First-principles data

Compound & Symmetry & Theory & Volume [Å³ per atom] \\
\hline
SnAg2Cl6 & R-3, No. 148 & r2SCAN+rVV10 & 23.9 \\